DFT results

Pt2CrNb [P4/mmm, tetragonal] by r²SCAN → N_4d(EF) of Nb in states/(eV·Nb atom) 0.84, N_3d(EF) of Cr in states/(eV·Cr atom) 1.28, N_5d(EF) of Pt in states/(eV·Pt atom) 0.49
ZrFe2BC [Cmcm] by r²SCAN → N_4d(EF) of Zr in states/(eV·Zr atom) 0.44, N_3d(EF) of Fe in states/(eV·Fe atom) 0.50, N_2p(EF) of B in states/(eV·B atom) 0.15, N_2p(EF) of C in states/(eV·C atom) 0.12
Ir4InTe8 [F-43m, cubic] by r²SCAN+rVV10 → N_5s(EF) of In in states/(eV·In atom) 0.003, N_5p(EF) of In in states/(eV·In atom) 0.14, N_5d(EF) of Ir in states/(eV·Ir atom) 0.65, N_5s(EF) of Te in states/(eV·Te atom) 0.017, N_5p(EF) of Te in states/(eV·Te atom) 0.94
Mg4La5Sr [P4/mmm, tetragonal] by r²SCAN → N_4d(EF) of Sr in states/(eV·Sr atom) 0.38, N_5d(EF) of La in states/(eV·La atom) 1.15, N_4f(EF) of La in states/(eV·La atom) 0.093
U2MgK2Se6 [C2/m, monoclinic] by r²SCAN+rVV10 → N_6d(EF) of U in states/(eV·U atom) 0.057, N_5f(EF) of U in states/(eV·U atom) 1.06, N_4p(EF) of Se in states/(eV·Se atom) 0.048
Pt2PdZr [P4/mmm, tetragonal] by r²SCAN → N_4d(EF) of Zr in states/(eV·Zr atom) 0.23, N_4d(EF) of Pd in states/(eV·Pd atom) 0.056, N_5d(EF) of Pt in states/(eV·Pt atom) 0.030
Pt3BaGeSi [Cmcm, orthorhombic] by r²SCAN → N_5d(EF) of Ba in states/(eV·Ba atom) 0.27, N_5d(EF) of Pt in states/(eV·Pt atom) 0.26, N_4s(EF) of Ge in states/(eV·Ge atom) 0.052, N_4p(EF) of Ge in states/(eV·Ge atom) 0.39, N_3p(EF) of Si in states/(eV·Si atom) 0.34
W2IrPt [Pmm2] by r²SCAN → N_5d(EF) of W in states/(eV·W atom) 0.52, N_5d(EF) of Ir in states/(eV·Ir atom) 0.30, N_5d(EF) of Pt in states/(eV·Pt atom) 0.23
AgMg3Ca6 [P2_1/m, monoclinic] by r²SCAN → N_3d(EF) of Ca in states/(eV·Ca atom) 0.85, N_4d(EF) of Ag in states/(eV·Ag atom) 0.025
Mg5Sc6Sb [Cmmm, orthorhombic] by r²SCAN → N_3d(EF) of Sc in states/(eV·Sc atom) 1.20, N_5s(EF) of Sb in states/(eV·Sb atom) 0.006, N_5p(EF) of Sb in states/(eV·Sb atom) 0.12
GaAu4La2Ge3 [P-4m2, tetragonal] by r²SCAN → N_4p(EF) of Ge in states/(eV·Ge atom) 0.35
ReWV6 [P4/mmm, tetragonal] by r²SCAN → N_3d(EF) of V in states/(eV·V atom) 1.14, N_5d(EF) of W in states/(eV·W atom) 0.52, N_5d(EF) of Re in states/(eV·Re atom) 0.38
Sr2Ag3In2 [Cmcm] by r²SCAN → N_4d(EF) of Sr in states/(eV·Sr atom) 0.47, N_4d(EF) of Ag in states/(eV·Ag atom) 0.035, N_5s(EF) of In in states/(eV·In atom) 0.060, N_5p(EF) of In in states/(eV·In atom) 0.47
IrAlCoO6 [P-31c, trigonal] by r²SCAN+U → N_3d(EF) of Co in states/(eV·Co atom) 0.13, N_3p(EF) of Al in states/(eV·Al atom) 0.008, N_5d(EF) of Ir in states/(eV·Ir atom) 0.35, N_2p(EF) of O in states/(eV·O atom) 0.12
Mn [Im-3m] by r²SCAN → N_3d(EF) of Mn in states/(eV·Mn atom) 0.52
Mg23Ba6 [Fm-3m, cubic] by r²SCAN → N_5d(EF) of Ba in states/(eV·Ba atom) 1.30